Calculated properties

With transition-state theory on HSE06-D3(BJ)//r²SCAN+rVV10 with a ωB97M-V cluster correction, we obtain for the etch step (*O)Si(CH3)3 + H2O(g) → *OH + Si(CH3)3(OH)(g) (H2O breaking the last Si-O back bond) on α-cristobalite SiO2(101) with 4.9 single silanols per nm² (1.63 nm² cell) (remark: r2SCAN+rVV10 missed its lab check on barriers) a log10 of the elementary-step rate per free surface site in s⁻¹ from the gas at p = 1 Torr and T = 25 °C of -19.1, a log10 of the elementary-step rate per free surface site in s⁻¹ from the gas at p = 1 Torr and T = 250 °C of -10.5, a log10 of the elementary-step rate per free surface site in s⁻¹ from the gas at p = 1 Torr and T = 600 °C of -5.8, a log10(k/s⁻¹) for barrier crossing from the adsorbed state at 25 °C of -16.9, a log10(k/s⁻¹) for barrier crossing from the adsorbed state at 250 °C of -4.4 and a log10(k/s⁻¹) for barrier crossing from the adsorbed state at 600 °C of 2.2.
With transition-state theory on RPBE//r²SCAN+rVV10, we obtain for the reaction SiHCl3(g) → SiCl3* + H* (dissociative adsorption; SiCl3 goes to the Si rest atom and H to the Si adatom) at an adatom and the nearest rest atom (bare Si and bare Si) on clean Si(111)-2×2 with adatoms (computational cell spanning 1.54 nm^2) (remark: r2SCAN+rVV10 missed its lab check on barriers; a barrierless path may exist) a common logarithm of the reaction rate in s⁻¹ per open site under 1 Torr of reactant gas at 400 °C of -4.9, a common logarithm of the reaction rate in s⁻¹ per open site under 1 Torr of reactant gas at 600 °C of -3.4, a common logarithm of the reaction rate in s⁻¹ per open site under 1 Torr of reactant gas at 800 °C of -2.5 and a common logarithm of the reaction rate in s⁻¹ per open site under 1 Torr of reactant gas at 1000 °C of -1.8.
Calculations on the reaction SiHCl3(g) → SiCl3* + H* (dissociative adsorption) at the two atoms of one dimer (bare Ge and bare Ge) on otherwise H-saturated Si(001)(2×1) (2.36 nm² simulation cell) with transition-state theory on rev-vdW-DF2//r²SCAN+rVV10 (remark: r2SCAN+rVV10 missed its lab check on barriers) yield a common logarithm of the barrier-crossing frequency per free site, in s⁻¹, from the gas at 1 Torr and 400 °C of -1.0, a common logarithm of the barrier-crossing frequency per free site, in s⁻¹, from the gas at 1 Torr and 600 °C of -0.4, a common logarithm of the barrier-crossing frequency per free site, in s⁻¹, from the gas at 1 Torr and 800 °C of 0.0, a common logarithm of the barrier-crossing frequency per free site, in s⁻¹, from the gas at 1 Torr and 1000 °C of 0.3, a log10(k/s⁻¹) from the adsorbed state at 400 °C of 7.7 and a log10(k/s⁻¹) from the adsorbed state at 600 °C of 8.7.